Task: estimate the r²SCAN + Landauer transport result for the asymmetric 21.8° grain boundary (1 -5 3)/(1 -17 5) (Σ21) in fcc Cu (remark: this method missed its lab check).
Answer: specific resistance 0.136 fΩ m², mean electron reflection probability (incident from the (1 -5 3) grain) 14.1 %, mean electron reflection probability (incident from the (1 -17 5) grain) 12.9 % and Landauer conductance per area 0.9923 ×10¹⁵ S/m²

Q: What does LAK + Landauer transport give for the Rh-rich planar antiphase boundary with habit plane (1 0 0) and shift vector 1/2[1 -1 1] in RhAl with the CsCl structure (remark: the same calculation in r2SCAN missed its lab check on pure metals' clean boundaries)?
A: The specific resistance is 5.83 fΩ m², the mean electron reflection probability is 72.5 % and the Landauer conductance per area is 0.1244 ×10¹⁵ S/m².

Q: What does PBEsol+SOC + Landauer transport give for the [1-10] asymmetric tilt boundary Σ3(44-5)/(-2-27) in BCC W (remark: the same calculation in r2SCAN missed its lab check)?
A: The specific resistance is 1.27 fΩ m², the mean electron reflection probability (incident from the (44-5) grain) is 50.0 %, the mean electron reflection probability (incident from the (-2-27) grain) is 50.8 % and the Landauer conductance per area is 0.3957 ×10¹⁵ S/m².

Q: What does r²SCAN + Landauer transport give for the fcc-Cu(111)/melt-quenched-Ta$_{2}$ON/fcc-Cu(111) stack with a barrier of about 10 Å (mean of 3 small samples, listed from the bottom up, close-packed rows parallel, the two leads twinned) (remark: this method missed its lab check on sharp joins of pure metals; a learned potential made the glass)?
A: The specific resistance is 5.20 fΩ m².

Task: estimate the PBEsol + Landauer transport result for the Σ57 (871)[-111] symmetric tilt grain boundary in fcc Ir (remark: the same calculation in r2SCAN missed its lab check).
Answer: specific resistance 0.361 fΩ m², mean electron reflection probability 42.3 % and Landauer conductance per area 1.171 ×10¹⁵ S/m²

Task: estimate the PBEsol + Landauer transport result for the asymmetric 46.4° grain boundary (12 -11 5)/(16 -3 -5) (Σ29) in fluorite CoSi2 (remark: the same calculation in r2SCAN missed its lab check on pure metals' clean boundaries; a lower structure may exist; may not be converged).
Answer: specific resistance 1.93 fΩ m², mean electron reflection probability (incident from the (12 -11 5) grain) 61.2 %, mean electron reflection probability (incident from the (16 -3 -5) grain) 60.8 % and Landauer conductance per area 0.3169 ×10¹⁵ S/m²

Q: What does PBEsol + Landauer transport give for the Σ13 (320)[001] symmetric tilt grain boundary in CsCl-type IrAl (remark: the same calculation in r2SCAN missed its lab check on pure metals' clean boundaries; may not be converged)?
A: The specific resistance is 6.64 fΩ m², the mean electron reflection probability is 68.4 % and the Landauer conductance per area is 0.1030 ×10¹⁵ S/m².

Task: estimate the LAK + Landauer transport result for the 60° (1 2 0)/(-1 5 0) asymmetric grain boundary in C54-TiSi$_{2}$ (with a the shortest axis and c the longest) (remark: the same calculation in r2SCAN missed its lab check on pure metals' clean boundaries).
Answer: specific resistance 1.91 fΩ m², mean electron reflection probability (incident from the (1 2 0) grain) 55.2 %, mean electron reflection probability (incident from the (-1 5 0) grain) 53.6 % and Landauer conductance per area 0.2846 ×10¹⁵ S/m²

Q: What does PBEsol+SOC + Landauer transport give for the Σ3 (55-1)/(117)[1-10] asymmetric tilt grain boundary in rock-salt HfN (remark: the same calculation in r2SCAN missed its lab check on pure metals' clean boundaries)?
A: The specific resistance is 1.79 fΩ m², the mean electron reflection probability (incident from the (55-1) grain) is 67.4 %, the mean electron reflection probability (incident from the (117) grain) is 64.9 % and the Landauer conductance per area is 0.3691 ×10¹⁵ S/m².

Task: estimate the LAK + Landauer transport result for the hcp Ru(0001) / melt-quenched Ta$_{2}$ON (thickness ≈ 10 Å) / hcp Ru(0001) trilayer (3 small samples computed, value for the lowest in energy, bottom layer written first and top layer last, close-packed atomic rows parallel) (remark: the same calculation in r2SCAN missed its lab check on sharp joins of pure metals; a learned potential made the glass).
Answer: specific resistance 6.76 fΩ m², mean electron reflection probability 92.0 % and Landauer conductance per area 0.1361 ×10¹⁵ S/m²

Task: estimate the r²SCAN + Landauer transport result for the intrinsic stacking fault on (1 1 1) with displacement vector 1/6[1 1 -2] in fcc Al (remark: this method missed its lab check).
Answer: specific resistance 0.109 fΩ m², mean electron reflection probability 13.3 % and Landauer conductance per area 1.214 ×10¹⁵ S/m²

Task: estimate the PBEsol + Landauer transport result for the Σ3 (771)/(113)[1-10] asymmetric tilt grain boundary in fcc Rh (remark: the same calculation in r2SCAN missed its lab check).
Answer: specific resistance 0.246 fΩ m², mean electron reflection probability (incident from the (771) grain) 35.6 %, mean electron reflection probability (incident from the (113) grain) 37.0 % and Landauer conductance per area 1.478 ×10¹⁵ S/m²

Task: estimate the LAK + Landauer transport result for the Si-terminated fluorite NiSi2(111) / about 10 Å of melt-quenched TaN / Si-terminated fluorite NiSi2(111) junction (lowest-energy of 3 small cells, bottom to top, close-packed rows parallel, twin-related leads) (remark: the same calculation in r2SCAN missed its lab check on sharp joins of pure metals; a learned potential made the glass).
Answer: specific resistance 10.4 fΩ m², mean electron reflection probability 85.0 % and Landauer conductance per area 0.08205 ×10¹⁵ S/m²

Task: estimate the LAK + Landauer transport result for the symmetric tilt grain boundary in hcp Re with tilt axis [1-100] and grain boundary plane (11-25) (remark: the same calculation in r2SCAN missed its lab check).
Answer: specific resistance 1.07 fΩ m², mean electron reflection probability 58.5 % and Landauer conductance per area 0.5446 ×10¹⁵ S/m²

Q: What does LAK + Landauer transport give for the bcc Mo(110) / δ-Ni2Si(010) junction (listed from the bottom up, matched at 9:2 surface cells, strained by up to 2.4%, each crystal's close-packed rows turned from the last one's by 6°) (remark: the same calculation in r2SCAN missed its lab check on sharp joins of pure metals; an idealized interface)?
A: The specific resistance is 1.96 fΩ m², the mean electron reflection probability (incident from the lower Mo) is 70.5 %, the mean electron reflection probability (incident from the upper Ni2Si) is 53.8 % and the Landauer conductance per area is 0.3172 ×10¹⁵ S/m².

Q: What does LAK + Landauer transport give for the Σ7 (21-30) twin boundary in WC-type WC (remark: the same calculation in r2SCAN missed its lab check on pure metals' clean boundaries)?
A: The specific resistance is 15.7 fΩ m², the mean electron reflection probability is 76.1 % and the Landauer conductance per area is 0.04837 ×10¹⁵ S/m².

Q: What does PBEsol + Landauer transport give for the Σ5 (001) twist grain boundary in CsCl-type NiAl (remark: the same calculation in r2SCAN missed its lab check on pure metals' clean boundaries)?
A: The specific resistance is 1.10 fΩ m², the mean electron reflection probability is 52.3 % and the Landauer conductance per area is 0.4736 ×10¹⁵ S/m².

Task: estimate the PBEsol + Landauer transport result for the asymmetric 61.9° grain boundary (1 -5 5)/(-7 -1 1) (Σ17) in bcc Mo (remark: the same calculation in r2SCAN missed its lab check; a form of nearly equal energy has another resistance; may not be converged).
Answer: specific resistance 0.898 fΩ m², mean electron reflection probability (incident from the (1 -5 5) grain) 51.6 %, mean electron reflection probability (incident from the (-7 -1 1) grain) 54.0 % and Landauer conductance per area 0.5874 ×10¹⁵ S/m²

Task: estimate the PBEsol+SOC + Landauer transport result for the Σ21 (541)[-111] symmetric tilt grain boundary in bcc Ta (remark: the same calculation in r2SCAN missed its lab check).
Answer: specific resistance 0.557 fΩ m², mean electron reflection probability 49.4 % and Landauer conductance per area 0.8874 ×10¹⁵ S/m²

Q: What does PBEsol + Landauer transport give for the hcp Ru(0001) / 4 atomic planes of bcc Ta(110) / fcc Rh(111) junction (lowest layer named first, shared in-plane supercell holding 11:9:11 surface cells, peak strain 0.3%, angle between close-packed rows across the lower interface 5°, across the upper 5°) (remark: the same calculation in r2SCAN missed its lab check on sharp joins of pure metals; an idealized interface)?
A: The specific resistance is 1.60 fΩ m², the mean electron reflection probability (incident from the lower Ru) is 72.1 %, the mean electron reflection probability (incident from the upper Rh) is 78.5 % and the Landauer conductance per area is 0.4700 ×10¹⁵ S/m².

Task: estimate the PBEsol + Landauer transport result for the interface between two C11b WSi$_{2}$(110) slabs with an interlayer of 15.5 O atoms per nm² (bottom layer named first, in-plane close-packed directions parallel) (remark: the same calculation in r2SCAN missed its lab check on sharp joins of pure metals; an idealized interface; sensitive to the cell, as the crystal has few channels; a lower structure may exist).
Answer: specific resistance 68.1 fΩ m², mean electron reflection probability 90.4 % and Landauer conductance per area 0.01326 ×10¹⁵ S/m²

Task: estimate the PBEsol + Landauer transport result for fcc-Au STGB Σ11(113) (tilt axis [1-10]) (remark: the same calculation in r2SCAN missed its lab check).
Answer: specific resistance 0.0727 fΩ m², mean electron reflection probability 5.99 % and Landauer conductance per area 0.8243 ×10¹⁵ S/m²

Q: What does r²SCAN + Landauer transport give for the hcp Ru(0001) / 4 atomic planes of fcc Al(111) / hcp Ru(0001) junction (listed from the bottom up, strained by up to 2.8%, close-packed rows parallel) (remark: this method missed its lab check on sharp joins of pure metals; an idealized interface)?
A: The specific resistance is 1.59 fΩ m², the mean electron reflection probability is 72.7 % and the Landauer conductance per area is 0.4565 ×10¹⁵ S/m².

Q: What does r²SCAN + Landauer transport give for the fcc Al(111) / Si-terminated fluorite NiSi2(111) junction (listed from the bottom up, matched at 13:7 surface cells, strained by up to 0.5%, each crystal's close-packed rows turned from the last one's by 5°) (remark: this method missed its lab check on sharp joins of pure metals; an idealized interface)?
A: The specific resistance is 1.77 fΩ m², the mean electron reflection probability (incident from the lower Al) is 76.6 %, the mean electron reflection probability (incident from the upper NiSi2) is 40.5 % and the Landauer conductance per area is 0.3307 ×10¹⁵ S/m².

Task: estimate the PBEsol + Landauer transport result for the hcp Ru (41-51) twin boundary (remark: the same calculation in r2SCAN missed its lab check).
Answer: specific resistance 0.759 fΩ m², mean electron reflection probability 52.5 % and Landauer conductance per area 0.6918 ×10¹⁵ S/m²

Q: What does LAK + Landauer transport give for the (212) twin boundary in MnP-type NiSi (remark: the same calculation in r2SCAN missed its lab check on pure metals' clean boundaries)?
A: The specific resistance is 1.72 fΩ m², the mean electron reflection probability is 51.5 % and the Landauer conductance per area is 0.2990 ×10¹⁵ S/m².

Task: estimate the PBEsol + Landauer transport result for the contact between (111)-oriented fcc Cu and (110)-oriented CsCl-type RuSi (bottom layer named first, 20:9 surface-cell coincidence, residual strain ≤ 1.1%, close-packed rows at 14° to those of the preceding crystal) (remark: the same calculation in r2SCAN missed its lab check on sharp joins of pure metals; an idealized interface).
Answer: specific resistance 3.29 fΩ m², mean electron reflection probability (incident from the lower Cu) 81.5 %, mean electron reflection probability (incident from the upper RuSi) 54.2 % and Landauer conductance per area 0.2062 ×10¹⁵ S/m²

Q: What does PBEsol + Landauer transport give for the bcc W(110) / 7 atomic planes of N-terminated rock-salt TaN(111) / bcc W(110) junction (listed from the bottom up, matched at 6:5:6 surface cells, strained by up to 1.3%, each crystal's close-packed rows turned from the last one's by 19° then 19°) (remark: the same calculation in r2SCAN missed its lab check on sharp joins of pure metals; an idealized interface; a lower structure may exist)?
A: The specific resistance is 3.52 fΩ m², the mean electron reflection probability is 76.2 % and the Landauer conductance per area is 0.2165 ×10¹⁵ S/m².

Q: What does PBEsol + Landauer transport give for the Σ9 (114)[1-10] symmetric tilt grain boundary in rock-salt TaC (remark: the same calculation in r2SCAN missed its lab check on pure metals' clean boundaries)?
A: The specific resistance is 1.72 fΩ m², the mean electron reflection probability is 63.9 % and the Landauer conductance per area is 0.3728 ×10¹⁵ S/m².

Q: What does r²SCAN + Landauer transport give for the symmetric tilt grain boundary in hcp Zr with tilt axis [1-100] and grain boundary plane (11-23) (remark: this method missed its lab check; a lower structure may exist)?
A: The specific resistance is 4.23 fΩ m², the mean electron reflection probability is 69.5 % and the Landauer conductance per area is 0.1642 ×10¹⁵ S/m².

Q: What does r²SCAN + Landauer transport give for the asymmetric 85° grain boundary (3 2 -5)/(-2 1 -13) in D023 Al3Zr (remark: this method missed its lab check on pure metals' clean boundaries; a form of nearly equal energy has another resistance)?
A: The specific resistance is 2.96 fΩ m², the mean electron reflection probability (incident from the (3 2 -5) grain) is 57.7 %, the mean electron reflection probability (incident from the (-2 1 -13) grain) is 48.5 % and the Landauer conductance per area is 0.1793 ×10¹⁵ S/m².

Q: What does LAK + Landauer transport give for the bcc Mo(110) / 7.2 Cl atoms per nm² / hcp Ru(0001) junction (bottom layer named first, 14:15 surface-cell coincidence, residual strain ≤ 1.4%, close-packed rows at 11° to those of the preceding crystal) (remark: the same calculation in r2SCAN missed its lab check on sharp joins of pure metals; an idealized interface; a lower structure may exist)?
A: The specific resistance is 1.68 fΩ m², the mean electron reflection probability (incident from the lower Mo) is 63.6 %, the mean electron reflection probability (incident from the upper Ru) is 75.3 % and the Landauer conductance per area is 0.4142 ×10¹⁵ S/m².